Task: estimate the PET-MAD-S 1.6 (machine-learned potential) result for the (110) face of ScInN₂ (P4/mmm, #123) (4.5 Å thick film).
Answer: surface energy γ 1.08 J m⁻²

Q: What does DFT (PBEsol) give for the (100) face of VO₂(B) (17.2 Å thick film) (remark: doubtful: it includes the strain energy of another functional's geometry)?
A: The surface energy γ is 0.91 J m⁻².

Task: estimate the DFT (PBEsol) result for the (0001) face of dhcp Al (16.6 Å thick film).
Answer: surface energy γ 0.96 J m⁻²
In the lab, Al (Fm-3m) shows a mean surface energy of 1.14 J/m² (at 23-32% of melting temperature, possibly oxidized surface, void annealing).

Q: What does DFT (PBE) give for the (100) surface of ZrTiGe2Si2 (C2) (8.7 Å film) (remark: doubtful: it includes the strain energy of another functional's geometry)?
A: The surface energy γ is 1.43 J m⁻².

Task: estimate the WC result for the (110) surface of rock-salt YBi (Fm-3m) (13.2 Å film) (remark: doubtful: it includes the strain energy of another functional's geometry).
Answer: surface energy γ 1.04 J m⁻²

Task: estimate the WC result for the (001) face of ZnSeO₄ (P2/c, #13) (4.8 Å thick film) (remark: doubtful: it includes the strain energy of another functional's geometry).
Answer: surface energy γ 0.03 J m⁻²

Q: What does DFT (PBE) give for the (100) face of SrPd₂Ge₂ (I4/mmm, #139) (8.7 Å thick film) (remark: doubtful: it includes the strain energy of another functional's geometry)?
A: The surface energy γ is 0.86 J m⁻².

Task: estimate the MACE-MPA-0 (machine-learned potential) result for the (001) surface of Co (Fm-3m) (15.8 Å film).
Answer: surface energy γ 2.61 J m⁻²
In experiments on Co (Fm-3m), the mean surface energy is 2.282 J/m² (high temperature, near melting point).

Q: What does PET-OMat-S (machine-learned potential) give for the (001) surface of NiSi (Pmmn) (18.7 Å film)?
A: The surface energy γ is 1.90 J m⁻².

Q: What does DFT (PBE) give for the (100) face of CaCO (I4mm, #107) (5.4 Å thick film) (remark: doubtful: it includes the strain energy of another functional's geometry)?
A: The surface energy γ is 0.46 J m⁻².

Task: estimate the DFT (PBEsol) result for the (010) face of Sb₄Se₃Te₃ (C2/m, #12) (6.2 Å thick film).
Answer: surface energy γ 0.50 J m⁻²

Task: estimate the PET-OMAD-S (machine-learned potential) result for the (010) face of Nb₂WMo (Cmm2, #35) (9.2 Å thick film).
Answer: surface energy γ 2.68 J m⁻²

Q: What does DFT-LDA give for the (11-20) face of Sc₃InN₄ (R-3m, #166) (6.5 Å thick film) (remark: doubtful: it includes the strain energy of another functional's geometry)?
A: The surface energy γ is 2.56 J m⁻².

Q: What does DFT (PBE) give for the (010) surface of IrNiSi2 (Pmc21) (6.0 Å film)?
A: The surface energy γ is 2.62 J m⁻².

Q: What does DFT (PBEsol) give for the (111) face of L12 TiCo₃ (Pm-3m, #221) (4.1 Å thick film) (remark: doubtful)?
A: The surface energy γ is 2.59 J m⁻².

Q: What does SevenNet-l3i5 (machine-learned potential) give for the (111) surface of cubic Ag2O (Pn-3m) (8.1 Å film)?
A: The surface energy γ is 0.44 J m⁻².

Q: What does DFT-LDA give for the (0001) face of CoNi₂ (P-3m1, #164) (6.0 Å thick film) (remark: doubtful: it includes the strain energy of another functional's geometry)?
A: The surface energy γ is 2.40 J m⁻².

Task: estimate the PET-OMat-S (machine-learned potential) result for the (11-20) face of PtCdAl₄ (R-3m, #166) (6.4 Å thick film).
Answer: surface energy γ 0.98 J m⁻²

Task: estimate the MACE-MPA-0 (machine-learned potential) result for the (101) surface of Bi2O2S (I4/mmm) (7.3 Å film).
Answer: surface energy γ 0.33 J m⁻²

Task: estimate the DFT (PBE) result for the (100) face of TaMoN (P4/nmm, #129) (7.7 Å thick film).
Answer: surface energy γ 3.11 J m⁻²

Task: estimate the DFT (PBEsol) result for the (010) surface of Nb2AsP (Imm2) (5.2 Å film) (remark: doubtful: it includes the strain energy of another functional's geometry).
Answer: surface energy γ 2.73 J m⁻²

Q: What does DFT (PBEsol) give for the (11-20) face of Al₂PAs (R3m, #160) (9.9 Å thick film) (remark: doubtful: it includes the strain energy of another functional's geometry)?
A: The surface energy γ is 0.89 J m⁻².

Q: What does vdW-DF give for the (001) face of PdSi (Pmmn, #59) (10.0 Å thick film) (remark: doubtful: it includes the strain energy of another functional's geometry)?
A: The surface energy γ is 0.89 J m⁻².

Task: estimate the DFT-LDA result for the (100) face of SnSi₂CGe₂ (Imm2, #44) (7.2 Å thick film).
Answer: surface energy γ 1.00 J m⁻²

Task: estimate the PET-OMat-S (machine-learned potential) result for the (11-20) face of MoSiC₂ (R3m, #160) (9.3 Å thick film).
Answer: surface energy γ 1.84 J m⁻²

Q: What does PET-MAD-S 1.6 (machine-learned potential) give for the (110) face of GaAs (6.1 Å thick film)?
A: The surface energy γ is 0.72 J m⁻².
Experiment gives it a surface energy of 0.76 J/m² (single crystal, (110) face, double cantilever beam).

Q: What does SevenNet-l3i5 (machine-learned potential) give for the (11-20) face of MgZnO₂ (R3m, #160) (8.1 Å thick film)?
A: The surface energy γ is 1.09 J m⁻².

Task: estimate the SevenNet-0 (machine-learned potential) result for the (11-20) surface of PtAu (R-3m) (8.4 Å film).
Answer: surface energy γ 1.35 J m⁻²

Task: estimate the rev-vdW-DF2 result for the (100) face of ZnSb₂O₆ (P4₂/mnm, #136) (9.4 Å thick film) (remark: doubtful: it includes the strain energy of another functional's geometry).
Answer: surface energy γ 1.18 J m⁻²

Task: estimate the DFT (PBE) result for the (010) surface of CuAl3 (C2/m) (6.9 Å film) (remark: doubtful: it includes the strain energy of another functional's geometry).
Answer: surface energy γ 0.98 J m⁻²

Q: What does PET-MAD-S 1.6 (machine-learned potential) give for the (110) surface of PtAgCuZn (Pmm2) (11.2 Å film)?
A: The surface energy γ is 1.14 J m⁻².

Q: What does DFT (PBEsol) give for the (100) surface of SnSiO4 (Pmn21) (7.5 Å film) (remark: doubtful: it includes the strain energy of another functional's geometry)?
A: The surface energy γ is 1.84 J m⁻².